Formula; System; Functional; Remark; κ_lat at room temperature with the defects modeled as pure mass disorder [W/mK]; Lattice thermal conductivity κL at room temperature including only the force-constant perturbation of the defect [W/mK]
3C-SiC; substitutional Au on the Si site, charge q = 0, 2S = 3, n_def = 1×10²⁰ cm⁻³; r²SCAN + T-matrix and Boltzmann transport; "this method missed its lab check; leaves out scattering by the defect's spin or reorientation"; 173; 308